Computed values

With unimolecular rate theory on CCSD(T)//PBE0-D3(BJ), we obtain for gaseous PtCl2 (10 Pa in 100 Pa of N2) (remark: the same calculation in ωB97M-V missed its lab check on main-group rates; the program warned about an electronic state; spin-orbit coupling is treated only roughly) a log10 of the upper-bound overall first-order rate of one-step unimolecular decomposition in s⁻¹ at 100 °C of -34.7, a log10 of the upper-bound overall first-order rate of one-step unimolecular decomposition in s⁻¹ at 200 °C of -25.2, a log10 of the upper-bound overall first-order rate of one-step unimolecular decomposition in s⁻¹ at 300 °C of -19.0 and a log10 of the upper-bound overall first-order rate of one-step unimolecular decomposition in s⁻¹ at 400 °C of -14.7.